Computed values

- Ti3CuN [P63/mmc]: GGA-PBEsol lowest q = 0 optical phonon frequency ν_opt (minus sign if imaginary) 23.50 cm⁻¹
- SnGe₅S₂Te₄ [#8]: PET-MAD-S 1.6 (machine-learned potential) lowest q = 0 optical phonon frequency ν_opt (minus sign if imaginary) 45.55 cm⁻¹
- SrNiAgZn₂ [#63]: MACE-MPA-0 (machine-learned potential) lowest q = 0 optical phonon frequency ν_opt (minus sign if imaginary) 54.33 cm⁻¹
- Ga₂SiTe [#122], +2% strain along [001], no Poisson relaxation: GGA-PBEsol lowest q = 0 optical phonon frequency ν_opt (minus sign if imaginary) 59.50 cm⁻¹
- Mg₂La₂Ag₃AuGa₂ [#5]: r²SCAN lowest q = 0 optical phonon frequency ν_opt (minus sign if imaginary) 37.63 cm⁻¹
- InP₂O₄Br [#123]: GGA-PBEsol lowest q = 0 optical phonon frequency ν_opt (minus sign if imaginary) -412.5 cm⁻¹
- Sc₂RuCd₂ [#139], keeping the Sc₂RuZn₂ lattice: GGA-PBEsol lowest q = 0 optical phonon frequency ν_opt (minus sign if imaginary) 121.8 cm⁻¹
- Rb₂AuAs [#63], keeping the Cs₂AuAs lattice: HSE lowest q = 0 optical phonon frequency ν_opt (minus sign if imaginary) 26.11 cm⁻¹
- SnSiGe2 [P3m1], +4.5% uniaxial strain along [1-100]: GGA-PBEsol (remark: doubtful: differences from other cells or methods may come from unequal k-meshes, smearings or other settings) lowest q = 0 optical phonon frequency ν_opt (minus sign if imaginary) 32.15 cm⁻¹
- ZrMo₃Se₂Te₆ [#156]: rVV10 lowest q = 0 optical phonon frequency ν_opt (minus sign if imaginary) 12.78 cm⁻¹
- ordered Ga₀.₇₅Al₀.₂₅Sb [#38], -1.2% [001] uniaxial strain: SOGGA lowest q = 0 optical phonon frequency ν_opt (minus sign if imaginary) 35.42 cm⁻¹
- SnC₅Si₂ [#82]: PET-OMAD-S (machine-learned potential) lowest q = 0 optical phonon frequency ν_opt (minus sign if imaginary) 255.7 cm⁻¹
- TaAu [#67], under 5 GPa: GGA-PBEsol lowest q = 0 optical phonon frequency ν_opt (minus sign if imaginary) 50.48 cm⁻¹
- zinc-blende magnesium selenide, (111)-plane biaxial strain: +2.4%, cell clamped out of plane: r²SCAN lowest q = 0 optical phonon frequency ν_opt (minus sign if imaginary) 251.4 cm⁻¹, average ε∞ 4.238, orientationally averaged refractive index in the long-wavelength limit 2.059, double refraction (ne − no) -0.007 [experiment: unstrained MgSe (phase not stated): refractive index 2.44 (at 589 nm); unstrained MgSe (rock-salt, Fm-3m): electronic permittivity 5.95]
- ordered Hf₀.₂₅Zr₀.₇₅Br₂ [#160], keeping the HfZr₃Cl₈ lattice: HSE06+D3 lowest q = 0 optical phonon frequency ν_opt (minus sign if imaginary) 113.2 cm⁻¹
- CaCuSi₃ [#107]: PET-MAD-S 1.6 (machine-learned potential) lowest q = 0 optical phonon frequency ν_opt (minus sign if imaginary) 128.6 cm⁻¹
- Ti4BN3 [Pm-3m]: GGA-PBEsol lowest q = 0 optical phonon frequency ν_opt (minus sign if imaginary) 274.1 cm⁻¹
- CaZnSe₂ [#166]: LDA lowest q = 0 optical phonon frequency ν_opt (minus sign if imaginary) 84.57 cm⁻¹
- CaCoSn [#129]: MACE-MPA-0 (machine-learned potential) lowest q = 0 optical phonon frequency ν_opt (minus sign if imaginary) 75.82 cm⁻¹
- BeOsPb [#107]: GGA-PBEsol lowest q = 0 optical phonon frequency ν_opt (minus sign if imaginary) 69.46 cm⁻¹
- Sc₃S₂ [#166], sheared by +4.5% between the [112̄0] and [0001] axes: r²SCAN lowest q = 0 optical phonon frequency ν_opt (minus sign if imaginary) 121.3 cm⁻¹
- La₂YSc [#47]: GGA-PBEsol (remark: doubtful: it relaxed to a cell whose proportions differ from the given one's by over 8%) lowest q = 0 optical phonon frequency ν_opt (minus sign if imaginary) 58.95 cm⁻¹, e-ph coupling constant 0.550, electron mean free path (EMFP) at 300 K 3.407 nm
- ordered SnS₀.₂Se₀.₄Te₀.₄ [#160], keeping the Pb₅SSe₂Te₂ lattice: MACE-MPA-0 (machine-learned potential) lowest q = 0 optical phonon frequency ν_opt (minus sign if imaginary) 15.67 cm⁻¹
- Sr₂AgAu₄Sb₃ [#115]: r²SCAN lowest q = 0 optical phonon frequency ν_opt (minus sign if imaginary) -38.51 cm⁻¹
- MoPt2-type VNi₂, ε_biax = -2.4% in the (001) plane: PET-OMAD-S (machine-learned potential) lowest q = 0 optical phonon frequency ν_opt (minus sign if imaginary) 204.7 cm⁻¹
- ordered Cd₀.₅Hg₀.₂₅Zn₀.₂₅Se₀.₇₅S₀.₂₅ [#25], ε_biax = +1.2% in the (001) plane: Stillinger-Weber (force field) lowest q = 0 optical phonon frequency ν_opt (minus sign if imaginary) 63.35 cm⁻¹
- TaMoCSe2 [P3m1]: rVV10 lowest q = 0 optical phonon frequency ν_opt (minus sign if imaginary) 101.5 cm⁻¹
- ordered In₀.₄Ga₀.₄Al₀.₂As [#119], (001)-plane biaxial strain: +1.6%, cell clamped out of plane: GGA-PBEsol lowest q = 0 optical phonon frequency ν_opt (minus sign if imaginary) 46.97 cm⁻¹
- HfNi2Si3 [P-4m2]: HISS lowest q = 0 optical phonon frequency ν_opt (minus sign if imaginary) 120.2 cm⁻¹
- SrMgAg2Si2 [P-3m1]: HSE lowest q = 0 optical phonon frequency ν_opt (minus sign if imaginary) 67.63 cm⁻¹
- Pt₅SiAs [#123]: HSEsol lowest q = 0 optical phonon frequency ν_opt (minus sign if imaginary) -46.65 cm⁻¹
- B3N2P [I-4m2], at 3 GPa: PET-MAD-S 1.6 (machine-learned potential) lowest q = 0 optical phonon frequency ν_opt (minus sign if imaginary) 375.9 cm⁻¹